With PBE+D3(BJ), we obtain for Mg2Cl3Br (space group P3m1) a direction-averaged hole mass mh (harmonic mean) of 0.871 m_0, a shear modulus (VRH average) of 12.20 GPa, an aggregate Young's modulus Y (VRH) of 30.70 GPa, an elastic constant C11 of 69.21 GPa and an elastic constant C12 of 18.25 GPa.
In experiments on CdS (wurtzite, zincblende), the hole mass is 0.8 m_e (300 K). With PBE, we obtain for CdS (space group P63mc) a direction-averaged hole mass mh (harmonic mean) of 0.307 m_0.
Calculations on Cs2Pb2H3Br3 (space group Pmm2) with revPBE (remark: doubtful) yield a direction-averaged hole mass mh (harmonic mean) of 0.280 m_0.
Calculations on CsAuAgCl3 (space group Ama2) (+2.4% biaxial strain in the (001) plane) with BLYP (remark: doubtful) yield a direction-averaged hole mass mh (harmonic mean) of 3.944 m_0.
With PBEsol, we obtain for ScBi2AlO6 (space group R3) a direction-averaged hole mass mh (harmonic mean) of 1.078 m_0.
With mBJ, we obtain for MgCd2Zn3O6 (space group Cm) (+1.2% biaxial strain in the (100) plane) a direction-averaged hole mass mh (harmonic mean) of 1.132 m_0.
With PBEsol, we obtain for Cs2HgS2O6 (space group R-3m) (remark: doubtful) a direction-averaged hole mass mh (harmonic mean) of 7.133 m_0.
With PBE, we obtain for CsLiClI (space group R3m) (remark: doubtful) a direction-averaged hole mass mh (harmonic mean) of 1.136 m_0.
With r²SCAN, we obtain for TiRuTe (space group F-43m) a direction-averaged hole mass mh (harmonic mean) of 0.564 m_0, a shear modulus (VRH average) of 59.48 GPa, an aggregate Young's modulus Y (VRH) of 158.6 GPa, an elastic constant C11 of 240.1 GPa and an elastic constant C12 of 117.1 GPa.
Calculations on MgZnO2 (space group R3m) (-2.25% biaxial strain in the (10-10) plane) with r²SCAN (remark: doubtful) yield a direction-averaged hole mass mh (harmonic mean) of 0.827 m_0.
Calculations on MgGeN2 (space group P21/c) with RPBE yield a direction-averaged hole mass mh (harmonic mean) of 0.899 m_0.
Calculations on SnSiSe4 (space group C2) with PBE+D3 yield a direction-averaged hole mass mh (harmonic mean) of 0.979 m_0.
Experiment gives PbSe (Fm-3m) a hole mass of 0.34 m_e (weighted average). With rev-vdW-DF2, we obtain for PbSe (space group Cmcm) (remark: doubtful) a direction-averaged hole mass mh (harmonic mean) of 0.168 m_0.
Calculations on a free-standing 2D crystal of SnGeBi4Te8 (+2.4% biaxial strain in its plane) with PBEsol (remark: doubtful) yield a direction-averaged hole mass mh (harmonic mean) of 0.619 m_0.
Calculations on goethite (HFeO2) (space group Pnma) (+3% biaxial strain in the (010) plane) with PBE (remark: doubtful) yield a direction-averaged hole mass mh (harmonic mean) of 1.639 m_0.
Calculations on TlO4Cl (space group F-43m) (+1.5% biaxial strain in the (110) plane) with revPBE (remark: doubtful) yield a direction-averaged hole mass mh (harmonic mean) of 3.550 m_0.
Calculations on Mg2TiSiO6 (space group Cm) (on the lattice of Mg2SiGeO6) with PBEsol (remark: doubtful) yield a direction-averaged hole mass mh (harmonic mean) of 3.774 m_0.
With rSCAN, we obtain for Ga2PAs (space group Cm) a direction-averaged hole mass mh (harmonic mean) of 0.203 m_0.
With PBEsol, we obtain for clinoenstatite-type MgGeO3 (+2.4% uniaxial strain along [001]) a direction-averaged hole mass mh (harmonic mean) of 2.056 m_0, a strain-induced change in total energy of 3.710 meV per atom and a uniaxial tensile stress (negative in compression) of 4.895 GPa.
Calculations on rock-salt SrTe (-1.6% biaxial strain in the (001) plane) with PBE yield a direction-averaged hole mass mh (harmonic mean) of 0.338 m_0, a strain-induced change in total energy of 6.176 meV per atom and a half-trace of the in-plane stress tensor (compression negative) of -1.652 GPa.
Calculations on InAl3N4 (space group P3m1) with r²SCAN yield a direction-averaged hole mass mh (harmonic mean) of 0.744 m_0.
Calculations on ZrGeSiO6 (space group P2) with PBE (remark: doubtful) yield a direction-averaged hole mass mh (harmonic mean) of 2.696 m_0.
With LDA, we obtain for Ga2AlPAs2 (space group P3m1) a direction-averaged hole mass mh (harmonic mean) of 0.144 m_0, a shear modulus (VRH average) of 47.57 GPa, an aggregate Young's modulus Y (VRH) of 118.9 GPa, an elastic constant C11 of 151.5 GPa and an elastic constant C12 of 47.96 GPa.
Calculations on Al2B2N3As (space group P-6m2) with LDA yield a direction-averaged hole mass mh (harmonic mean) of 0.137 m_0.